Simulation summary

With PBEsol on r2SCAN+rVV10 geometries, we obtain for rutile-phase TiO2 containing 3 Sb and 1 Li in place of Ti atoms per 16 formula units (lowest arrangement found, stress-free, space group C2, the ideal rutile cell's axes a ≤ b) (remark: not checked against measurements; the rutile cell can't hold a distortion that may lower it) a mean Born effective charge Z*_aa of Li of 1.30 e, a ⟨Z*_bb⟩ of Li of 1.36 e, a mean Born effective charge Z*_cc of Li of 1.29 e, a mean Born effective charge Z*_aa of O of -2.69 e, a ⟨Z*_bb⟩ of O of -2.72 e and a mean Born effective charge Z*_cc of O of -3.20 e.